DFT results

LDA gives CCl₃F₃Si (C2/m, monoclinic) a mean electron effective mass of 1.26 m_e.
GGA-PBEsol predicts that Sc₃SbIn₂F₁₄ (Imm2, orthorhombic) (remark: doubtful) has a mean electron effective mass of 3.87 m_e.
TASK gives C₅H₇Br₂N₅ (Pnma, orthorhombic) a mean electron effective mass of 2.98 m_e.
HLE17 gives RbYIn2Br6 (R3) (remark: doubtful) a mean electron effective mass of 3.28 m_e.
GGA-PBEsol gives GdCuSTe (R3̄m, rhombohedral) (-1% axial strain in the [0001] direction) (remark: doubtful) a mean electron effective mass of 8.01 m_e.
rVV10 predicts that C4H6Se2 (Fdd2) has a mean electron effective mass of 1.10 m_e.
LAK predicts that Hf2ZrSiO8 (P-42m) (on the lattice of Hf2ZrTiO8) has a mean electron effective mass of 2.64 m_e.
r2SCAN+D3(BJ) gives rhombohedral silver fulminate (AgNCO) a mean electron effective mass of 1.63 m_e.